Calculated properties

| crystal | case | theory | remark | Arrhenius activation energy E_a with the adsorbed state as initial state, T = 250 °C [eV] | log10 of the rate constant from the adsorbed state in s⁻¹ at 250 °C | log10 of the reactive sticking coefficient at 250 °C |
|---|---|---|---|---|---|---|
| hydroxylated monoclinic HfO2(-111), with 2.3 terminal OH and 2.3 bridging OH per nm² | reaction O-[C3H9Si]* + Hf(NMe2)4 → O-Hf(NMe2)3* + [C3H9Si]NMe2 (Hf(NMe2)4 = tetrakis(dimethylamido)hafnium) at a full inhibitor layer of (dimethylamino)trimethylsilane (bound by SiMe3(NMe2) + H* → SiC3H9* + C2H7N; 3.1 per nm²), 1.31 nm² cell, gas at 10 Pa | transition-state theory on r²SCAN+rVV10 | not checked against measurements; from a constrained structure, not a true saddle; with estimated vibrations | 3.41 | -26.3 | -40.1 |